At the r2SCAN level, Pd₅Cu₂Te (I4/mmm) shows an unscreened Drude plasma frequency ħω_p of 2.77 eV, a minimum Drude plasma frequency over polarization directions of 2.70 eV, a −Re(ε)/Im(ε) at a wavelength of 633 nm of 0.43, a solar absorptance at zero transmittance of 36 %, a daylight transmission at 10 nm thickness of 25 % and a spectral extent of optical hyperbolicity of 0.00 eV. At the r2SCAN level, ZrPdAl₂ (Pnma) shows an unscreened Drude plasma frequency ħω_p of 1.64 eV, a minimum Drude plasma frequency over polarization directions of 1.36 eV, a lowest-energy plasmon of 16.71 eV, a −Re(ε)/Im(ε) at a wavelength of 633 nm of 0.01, a solar absorptance at zero transmittance of 43 % and a daylight transmission at 10 nm thickness of 19 %. At the r2SCAN level, Y2TiIr3Si4 (P-4m2) shows an unscreened Drude plasma frequency ħω_p of 3.98 eV, a minimum Drude plasma frequency over polarization directions of 2.52 eV, a lowest-energy plasmon of 18.76 eV, a −Re(ε)/Im(ε) at a wavelength of 633 nm of 0.27, a solar absorptance at zero transmittance of 44 % and a daylight transmission at 10 nm thickness of 35 %. At the r2SCAN level, Sr₃Sn₄ (Cmcm) shows an unscreened Drude plasma frequency ħω_p of 2.23 eV, a minimum Drude plasma frequency over polarization directions of 1.57 eV, a lowest-energy plasmon of 11.39 eV, a solar absorptance at zero transmittance of 50 %, a daylight transmission at 10 nm thickness of 24 % and a spectral extent of optical hyperbolicity of 0.00 eV. At the r2SCAN level, FeNi₆Ag (P4/mmm) shows an unscreened Drude plasma frequency ħω_p of 6.26 eV, a minimum Drude plasma frequency over polarization directions of 5.92 eV, a −Re(ε)/Im(ε) at a wavelength of 633 nm of 0.66, a solar absorptance at zero transmittance of 29 %, a daylight transmission at 10 nm thickness of 19 % and a spectral extent of optical hyperbolicity of 0.00 eV. According to r2SCAN, Y₂Zn₂Sn (Cmmm) has an unscreened Drude plasma frequency ħω_p of 4.23 eV, a minimum Drude plasma frequency over polarization directions of 3.25 eV, a lowest-energy plasmon of 13.64 eV, a −Re(ε)/Im(ε) at a wavelength of 633 nm of 0.02, a solar absorptance at zero transmittance of 45 % and a daylight transmission at 10 nm thickness of 28 %. At the r²SCAN+rVV10 level, AgTe2 (Pa-3) shows an unscreened Drude plasma frequency ħω_p of 3.49 eV, a lowest-energy plasmon of 15.77 eV, a solar absorptance at zero transmittance of 56 %, a daylight transmission at 10 nm thickness of 34 % and an interband ε2 averaged over 800–2500 nm of 14. According to r2SCAN, Hf3Ag2In3 (Immm) has an unscreened Drude plasma frequency ħω_p of 3.62 eV, a minimum Drude plasma frequency over polarization directions of 2.74 eV, a lowest-energy plasmon of 12.62 eV, a solar absorptance at zero transmittance of 44 %, a daylight transmission at 10 nm thickness of 21 % and a spectral extent of optical hyperbolicity of 0.00 eV.